DFT results

According to DFT-r2SCAN, Zr4MoPd [P4/mmm, tetragonal] has a mass per unit volume of 7.903 g/cm^3, an avg. NN distance rNN of 2.888 angstrom, a unit cell dimension a of 3.382 angstrom, a lattice constant c of 10.42 angstrom and a Zr-site bond length averaged over the 14 nearest neighbours of 3.165 angstrom.
According to HSE06+D3(BJ), ordered Sn0.75Ge0.25S0.5Se1.5 [P3m1, trigonal] has a computed band gap Eg of 0.8 eV.
According to HSE06+D3(BJ), Sn3Se4Te2 [P3m1, trigonal] (at a pressure of 2 GPa) has a volume per atom of 25 Å³ per atom.
According to PET-OMat-S (machine-learned potential), Heusler Co2MnGa [Fm-3m] (+4.5% uniaxial strain along [111]) has a wavenumber of the lowest-lying optical phonon at the Brillouin zone centre (negative if imaginary) of 193.0 cm⁻¹.
According to DFT-PBEsol, WPt [Amm2] has a B0 of 321 GPa.
According to DFT-HSE06, ZnTeO4 [P2/c, monoclinic] has a computed smallest direct gap of 3.222 eV.
At the DFT-HSE06 level, Na2PbGeSe4 [Cm, monoclinic] (biaxial ε∥ = +2.25%, (010) plane) shows a wavenumber of the lowest-lying optical phonon at the Brillouin zone centre (negative if imaginary) of 29.28 cm⁻¹.
At the DFT-PBEsol level, MgZrNi4 [F-43m] shows a B0 of 169 GPa.
At the HISS+SOC level, Ba2HgS2Br2 [C2/m] shows a Debye temperature ΘD from the average sound velocity of 99.95 K.
According to DFT (LDA), In2Al2N3Sb [Cm, monoclinic] has a volume per atom of 17 Å³ per atom.
According to DFT (LDA), TlHSe [I4mm, tetragonal] has a volume per atom of 23 Å³ per atom.
According to DFT-PBEsol, TiRuGe [P-6m2, hexagonal] has an electronic density of states near the Fermi level (within about 0.2 eV) of 0.912 states/eV per atom, a mean Fermi velocity ⟨vF⟩ of 3.534 10⁵ m/s, a shear modulus (VRH average) of 42.47 GPa, a VRH Young's modulus of 118.7 GPa, a C11 of 325.5 GPa and a C12 of 240.7 GPa.
According to r2SCAN+D3(BJ)-ATM, LiAgIn2S4 [I-4] has a static dielectric constant κ of 8.
At the r2SCAN+SOC level, LaPt2Ga [R-3m] shows an electronic density of states near the Fermi level (within about 0.2 eV) of 0.500 states/eV per atom and a mean Fermi velocity ⟨vF⟩ of 5.425 10⁵ m/s.
At the MACE-MPA-0 (machine-learned potential) level, Mg6SSe2Te3 [Pm] shows a wavenumber of the lowest-lying optical phonon at the Brillouin zone centre (negative if imaginary) of 40.39 cm⁻¹.
According to DFT-r2SCAN, CmPt2 [Fd-3m, cubic] has a volume per atom of 19 Å³ per atom.